{"compound": "beta-Si3N4", "system": "antisite silicon on the nitrogen sublattice, charge +2, C1 but nearly C3 symmetry, atom: the defect's Si, with 1 N and 3 Si as neighbours", "method": "r2SCAN", "largest eigenvalue of the on-site force-constant matrix (all other atoms held fixed) [eV/Å²]": 23.6, "intermediate principal value of the onsite force-constant tensor Φii (all other atoms clamped) [eV/Å²]": 19.5, "on-site force constant along the softest direction (all other atoms fixed) [eV/Å²]": 14.7}
{"compound": "low quartz (SiO2)", "system": "germanium substitutional on silicon neighboring a carbon substitutional on silicon, charge 0, C1 symmetry, atom: the defect's C, with 4 O as neighbours", "method": "r2SCAN", "largest eigenvalue of the on-site force-constant matrix (all other atoms held fixed) [eV/Å²]": 42.4, "intermediate principal value of the onsite force-constant tensor Φii (all other atoms clamped) [eV/Å²]": 37.9, "on-site force constant along the softest direction (all other atoms fixed) [eV/Å²]": 36.5}
{"compound": "AlN", "system": "oxygen substitutional on nitrogen neighboring a boron substitutional on aluminum, charge +1, Cs symmetry, atom: the defect's O, with 3 Al as neighbours", "method": "r2SCAN", "largest eigenvalue of the on-site force-constant matrix (all other atoms held fixed) [eV/Å²]": 21.2, "intermediate principal value of the onsite force-constant tensor Φii (all other atoms clamped) [eV/Å²]": 19.6, "on-site force constant along the softest direction (all other atoms fixed) [eV/Å²]": 8.21}
{"compound": "InGaZnO4", "space_group": "P2/m, #10", "system": "antisite zinc on the gallium sublattice neighboring a nitrogen substitutional on oxygen, Ga and Zn ordered in rows, charge +3, C1 symmetry, atom: the defect's N, with 2 O and 1 In as neighbours", "method": "r2SCAN", "largest eigenvalue of the on-site force-constant matrix (all other atoms held fixed) [eV/Å²]": 41.9, "intermediate principal value of the onsite force-constant tensor Φii (all other atoms clamped) [eV/Å²]": 27.2, "on-site force constant along the softest direction (all other atoms fixed) [eV/Å²]": 5.98}
{"compound": "4H-SiC", "system": "interstitial hydrogen atom neighboring a germanium substitutional on silicon, 4H polytype, charge +1, Cs symmetry, atom: the defect's H, with 1 C and 1 Si as neighbours", "method": "r2SCAN", "largest eigenvalue of the on-site force-constant matrix (all other atoms held fixed) [eV/Å²]": 25.8, "intermediate principal value of the onsite force-constant tensor Φii (all other atoms clamped) [eV/Å²]": 3.36, "on-site force constant along the softest direction (all other atoms fixed) [eV/Å²]": 0.99, "harmonic ZPE(H) − ZPE(D) [meV]": 71}
{"compound": "GaAs", "system": "interstitial hydrogen atom neighboring a carbon substitutional on arsenic, charge 0, C3v symmetry, atom: the defect's H, with 1 C as neighbours", "method": "r2SCAN", "largest eigenvalue of the on-site force-constant matrix (all other atoms held fixed) [eV/Å²]": 27.0, "intermediate principal value of the onsite force-constant tensor Φii (all other atoms clamped) [eV/Å²]": 1.96, "on-site force constant along the softest direction (all other atoms fixed) [eV/Å²]": 1.96, "harmonic ZPE(H) − ZPE(D) [meV]": 73}
{"compound": "baddeleyite-type HfO2", "system": "silicon substitutional on hafnium neighboring a silicon substitutional on hafnium, charge 0, C1 symmetry, atom: the defect's Si with the shorter distance to its nearest O, with 4 O as neighbours", "method": "r2SCAN", "largest eigenvalue of the on-site force-constant matrix (all other atoms held fixed) [eV/Å²]": 40.6, "intermediate principal value of the onsite force-constant tensor Φii (all other atoms clamped) [eV/Å²]": 39.0, "on-site force constant along the softest direction (all other atoms fixed) [eV/Å²]": 26.6}
{"compound": "ZnO", "system": "interstitial hydrogen atom neighboring a lithium substitutional on zinc, charge 0, C3v symmetry, atom: the defect's H, with 1 O as neighbours", "method": "r2SCAN", "largest eigenvalue of the on-site force-constant matrix (all other atoms held fixed) [eV/Å²]": 48.9, "intermediate principal value of the onsite force-constant tensor Φii (all other atoms clamped) [eV/Å²]": 1.46, "on-site force constant along the softest direction (all other atoms fixed) [eV/Å²]": 1.43, "harmonic ZPE(H) − ZPE(D) [meV]": 86}
{"compound": "GaN", "system": "silicon substitutional on gallium neighboring a lithium substitutional on gallium, charge -1, Cs symmetry, atom: the defect's Si, with 4 N as neighbours", "method": "r2SCAN", "remark": "further local modes may be missing", "largest eigenvalue of the on-site force-constant matrix (all other atoms held fixed) [eV/Å²]": 35.0, "intermediate principal value of the onsite force-constant tensor Φii (all other atoms clamped) [eV/Å²]": 28.1, "on-site force constant along the softest direction (all other atoms fixed) [eV/Å²]": 27.2}
{"compound": "alpha-Al2O3", "system": "interstitial hydrogen atom neighboring an interstitial hydrogen atom, charge +2, C1 symmetry, atom: one of the defect's two H, with 1 O as neighbours", "method": "r2SCAN", "largest eigenvalue of the on-site force-constant matrix (all other atoms held fixed) [eV/Å²]": 36.1, "intermediate principal value of the onsite force-constant tensor Φii (all other atoms clamped) [eV/Å²]": 5.74, "on-site force constant along the softest direction (all other atoms fixed) [eV/Å²]": 3.58, "harmonic ZPE(H) − ZPE(D) [meV]": 95}
{"compound": "zinc-blende ZnS", "space_group": "F-43m", "system": "Na on Zn's site next to interstitial H, charge 0, C3v symmetry, atom: the defect's H, with 1 S as neighbours", "method": "r2SCAN", "largest eigenvalue of the on-site force-constant matrix (all other atoms held fixed) [eV/Å²]": 24.8, "intermediate principal value of the onsite force-constant tensor Φii (all other atoms clamped) [eV/Å²]": 0.93, "on-site force constant along the softest direction (all other atoms fixed) [eV/Å²]": 0.92, "harmonic ZPE(H) − ZPE(D) [meV]": 64}
{"compound": "Si", "system": "interstitial nitrogen atom neighboring a carbon substitutional, charge 0, C1 symmetry, atom: the defect's C, with 4 Si as neighbours", "method": "r2SCAN", "largest eigenvalue of the on-site force-constant matrix (all other atoms held fixed) [eV/Å²]": 17.2, "intermediate principal value of the onsite force-constant tensor Φii (all other atoms clamped) [eV/Å²]": 13.9, "on-site force constant along the softest direction (all other atoms fixed) [eV/Å²]": 12.9}
{"compound": "monoclinic Ga2O3", "system": "germanium substitutional on gallium neighboring a carbon substitutional on oxygen, charge -1, at a 4-fold site of O and a 4-fold site of Ga, Cs symmetry, atom: the defect's C, with 1 Ge and 3 Ga as neighbours", "method": "r2SCAN", "largest eigenvalue of the on-site force-constant matrix (all other atoms held fixed) [eV/Å²]": 36.8, "intermediate principal value of the onsite force-constant tensor Φii (all other atoms clamped) [eV/Å²]": 21.3, "on-site force constant along the softest direction (all other atoms fixed) [eV/Å²]": 18.0}
{"compound": "monoclinic ZrO2", "system": "native oxygen interstitial neighboring a silicon substitutional on zirconium, charge 0, at a 3-fold site of O, C1 symmetry, atom: the defect's O, with 1 O, 1 Si and 1 Zr as neighbours", "method": "r2SCAN", "remark": "the structure may be metastable in r2SCAN", "largest eigenvalue of the on-site force-constant matrix (all other atoms held fixed) [eV/Å²]": 33.0, "intermediate principal value of the onsite force-constant tensor Φii (all other atoms clamped) [eV/Å²]": 15.9, "on-site force constant along the softest direction (all other atoms fixed) [eV/Å²]": 5.02}
{"compound": "zircon-type HfSiO4", "system": "interstitial hydrogen atom neighboring a nitrogen substitutional on oxygen, charge 0, C1 symmetry, atom: the defect's N, with 1 H, 1 Si and 2 Hf as neighbours", "method": "r2SCAN", "largest eigenvalue of the on-site force-constant matrix (all other atoms held fixed) [eV/Å²]": 48.1, "intermediate principal value of the onsite force-constant tensor Φii (all other atoms clamped) [eV/Å²]": 37.8, "on-site force constant along the softest direction (all other atoms fixed) [eV/Å²]": 14.1}
{"compound": "diamond (C)", "system": "sulfur substitutional neighboring a nitrogen substitutional, charge +1, C3v symmetry, atom: the defect's N, with 3 C as neighbours", "method": "r2SCAN", "largest eigenvalue of the on-site force-constant matrix (all other atoms held fixed) [eV/Å²]": 53.8, "intermediate principal value of the onsite force-constant tensor Φii (all other atoms clamped) [eV/Å²]": 51.8, "on-site force constant along the softest direction (all other atoms fixed) [eV/Å²]": 29.9}